Simulation summary

According to GGA-PBEsol, the (100) surface of MnFe7 [I4/mmm] (3.9 Å film) (remark: doubtful) has an average nearest-neighbour interatomic distance of 2.356 Å, a height difference between the highest and lowest nuclei in the film of 2.246 Å and a shortest interatomic distance of 2.332 Å.
At the HSE06 level, CaO3 [Aea2] shows an atomic volume of 12 Å³/atom.
At the r²SCAN level, zinc gallate spinel shows a calculated largest eigenvalue gap in the neighborhood of the Fermi level of 3.235 eV and a calculated electronic gap between occupied and empty levels of 3.235 eV.
According to AM05, ordered In₂BiSe₀.₅S₀.₅ [F222, #22] has a calculated electronic band gap of 0.0 eV.
According to r²SCAN, AuPt₂Te₃ [P3̄m1, #164] has an atomic volume of 24 Å³/atom.
According to LDA, W substituting for As in Ag3AsO4 [P-43n] (1 in 4) has a DOS within ~0.4 eV of EF of 0.054 states/eV per atom.
According to r2SCAN-L, Al₄Ni₂Rh [C2/m, #12] has a DOS within ~0.4 eV of EF of 0.238 states/eV per atom.
According to r²SCAN, Co substituting for Fe in WFe2Ni [P4/mmm] (1 in 16) (remark: doubtful) has an energy of substitution of -0.1 eV.
According to r2SCAN+rVV10, the Sn₄Ni₂Co(110) surface [C2/m, #12] (3.8 Å thin film) has a DOS within ~0.2 eV of EF of 0.520 states/eV per atom, a spin polarization near EF of -20.64 % and a maximum atom-resolved spin moment of 1.955 Bohr magnetons.
At the LDA level, a neutral Si vacancy (site 2 of 2) in Ti₂Si [P31m, #157] (27-atom cell, Si-rich growth conditions) (remark: doubtful: it includes the strain energy of another functional's geometry) shows an energy of formation of 4.0 eV.
At the r²SCAN level, a neutral Pd vacancy in PdPt₉Mn₂ [P4/mmm, #123] (48-atom cell, chemical potentials of the pure elements) shows an energy of formation of 0.9 eV.
At the GGA-PBEsol level, Ga₂PtIrBa [P4/nmm, #129] shows a bulk modulus of 104 GPa.
At the GGA-PBEsol level, a substitutional Ag impurity at the Mg site (site 3 of 3) in ordered Mg₀.₆₂₅Zn₀.₃₇₅O [P2/m, #10] (1-in-10 replacement) shows an energy of substitution of 6.4 eV.
According to GGA-PBEsol, K2SbBr5 [C2] has an atomic volume of 41 Å³/atom.
According to PBEsol+U, VO [P4/nmm] has a DOS within ~0.2 eV of EF of 0.622 states/eV per atom and an average Fermi velocity of 4.120 10⁵ m/s.
According to r²SCAN, the Al₉Nb₂Ta(100) surface [C2/m, #12] (8.6 Å thin film) has a workfunction of 4.2 eV.
At the HSE06 level, the Tl₃ClBr₂(010) surface [Immm, #71] (13.0 Å thin film) shows an E_surf of 0.1 J m⁻².
According to GGA-PBEsol, Fe substituting for Cu in MgAgCu [P4/nmm] (1 in 8) has a DOS within ~0.4 eV of EF of 0.381 states/eV per atom, a spin polarization near EF of -20.78 %, a cell spin magnetic moment of 2.371 Bohr magnetons and a maximum atom-resolved spin moment of 2.498 Bohr magnetons.
At the GGA-PBEsol level, a slab model of the (001) surface of PbF₃ (around 9 angstroms thick, outermost fluorine swapped out for bromine) shows an average nearest-neighbour interatomic distance of 2.197 Å and a shortest interatomic distance between a substituted site and the remainder of the film of 2.545 Å.
According to optB88-vdW, the (001) surface of ZrNbNiSi2 [C2/m] (8.2 Å film) (remark: doubtful: it includes the strain energy of another functional's geometry) has an E_surf of 2.2 J m⁻².
According to HSE06, the Au₂MgCa(101̄0) surface [R3̄m, #166] (9.4 Å thin film) has a DOS within ~0.2 eV of EF of 0.342 states/eV per atom.
At the r²SCAN level, a neutral P vacancy (8-fold site) in ordered Rb₁.₅K₀.₅CuP [Pm, #6] (32 atoms/cell) shows an average outward displacement of the defect's nearest neighbors of -0.036 Å and a max. displacement of host atoms of 0.408 Å.
According to PET-OMAD-S (machine-learned potential), Mo₂Zr₂C₃ [R3m, #160] has a formation enthalpy of -0.4 eV/atom.
According to GGA-PBEsol, Fe5Pt2Ni5 [C2/m] has a DOS within ~0.4 eV of EF of 0.968 states/eV per atom, a spin polarization near EF of -40.56 % and a maximum atom-resolved spin moment of 2.717 Bohr magnetons.